RbCuAuBr6 (space group P1) by r²SCAN+U+rVV10 -> distance between the nearest copper and bromine atoms 2.35 Å, distance between the nearest gold and bromine atoms 2.42 Å, distance between the nearest rubidium and bromine atoms 3.43 Å
Ni7Ca3B2 (space group R-3m) by DFT (r2SCAN) -> distance between the nearest nickel and boron atoms 1.99 Å, Ni–Ni nearest-neighbor distance 2.48 Å, distance between the nearest calcium and nickel atoms 2.89 Å
EuK4Si3O9 (space group Ama2) by DFT (r2SCAN) -> distance between the nearest silicon and oxygen atoms 1.60 Å, distance between the nearest europium and oxygen atoms 2.38 Å, distance between the nearest potassium and oxygen atoms 2.57 Å
AlCoY2O6 (space group P21/c) by r²SCAN+U -> distance between the nearest aluminum and oxygen atoms 1.89 Å, distance between the nearest cobalt and oxygen atoms 1.92 Å, distance between the nearest yttrium and oxygen atoms 2.24 Å